{"formula": "PtSeS", "sg": "P2/m", "xc": "HSE06+D3(BJ)", "remark": "doubtful: it includes the strain energy of another functional's geometry", "formation enthalpy [eV per atom]": -0.40}
{"formula": "MgK2H3F", "sg": "Immm", "case": "(001)-plane biaxial strain: -1%", "xc": "HSE06", "calculated E_gap [eV]": 4.69}
{"formula": "BaSi2", "sg": "P6/mmm", "case": "(11-20) in-plane biaxial strain of -3%, no out-of-plane cell relaxation", "xc": "HSE06", "DOS near E_F (about ±0.2 eV) [states/eV per atom]": 0.472, "average electron speed at the Fermi level [10⁵ m/s]": 6.537, "mean biaxial stress (tension positive) [GPa]": -4.501}
{"formula": "MgZr2", "sg": "I4/mmm", "xc": "PET-OMAD-S (machine-learned potential)", "formation enthalpy [eV per atom]": -0.01}
{"formula": "V2Hf2N3", "sg": "I4/mmm", "xc": "HSE06", "remark": "doubtful: it includes the strain energy of another functional's geometry", "formation enthalpy [eV per atom]": -1.28}
{"formula": "Al2TaTi", "sg": "P2/m", "xc": "AM05", "remark": "doubtful: it includes the strain energy of another functional's geometry", "formation enthalpy [eV per atom]": -0.12}
{"formula": "Al5P2Sb3", "sg": "R3m", "xc": "LDA", "remark": "doubtful: the gap is so narrow that the bands may be inverted", "electron effective mass [mₑ]": 0.13}
{"formula": "BaTi2N3", "sg": "Immm", "xc": "r2SCAN", "ρ [g/cm^3]": 5.699, "average nearest-neighbor distance [angstrom]": 2.129, "unit-cell parameter a [angstrom]": 3.656, "cell length b [angstrom]": 4.222, "length of lattice vector c [angstrom]": 10.38, "average distance from the Ba site to its 8 nearest neighbors [angstrom]": 2.869}
{"formula": "zinc-blende SiGe", "sg": "F-43m", "xc": "TASK", "calculated minimum direct energy gap [eV]": 2.800}
{"formula": "NbAl5", "sg": "R-3c", "xc": "r2SCAN", "ρ [g/cm^3]": 3.927, "average nearest-neighbor distance [angstrom]": 2.738, "unit-cell parameter a [angstrom]": 5.012, "length of lattice vector c [angstrom]": 26.57, "average distance from the Nb site to its 12 nearest neighbors [angstrom]": 2.828}
{"formula": "LiNa3Cs2AsP", "sg": "Pm", "xc": "HSE06", "unit-cell parameter a [angstrom]": 7.084, "cell length b [angstrom]": 4.915, "length of lattice vector c [angstrom]": 7.213, "ρ [g/cm^3]": 2.960, "average nearest-neighbor distance [angstrom]": 3.030, "cell angle beta (conventional cell) [degrees]": 90.65}
{"formula": "Pt", "case": "+1% [001] uniaxial strain", "xc": "WC", "ρλ perpendicular to the c-axis [10⁻¹⁶ Ω m²]": 3.449, "c-axis resistivity–mean free path product [10⁻¹⁶ Ω m²]": 3.512, "total energy per atom referenced to zero strain [meV/atom]": 0.924, "tension-positive uniaxial stress [GPa]": 1.384}